Sc2SbAsO6 (Pm); r2SCAN meta-GGA; enthalpy of mixing ΔH_mix from the R3m end members ScAsO3 and ScSbO3: 3.135 meV per atom